Calculated properties

Calculations on the O–N complex (O_N–N_i) in gallium nitride with HSE06 hybrid DFT (remark: O_N–N_i(-2) has rearranged away from the named sites) yield a metastable (1−/2−) charge transition level above the VBM of 2.05 eV and a metastable (1−/2−) charge transition level below the CBM of 1.15 eV.
With r²SCAN+rVV10, we obtain for In4AsP3 (Amm2) an energy above the convex hull of 4 meV/atom, a cohesive energy of 3.39 eV atom⁻¹ and a volumetric mass density of 4.98 g/cc.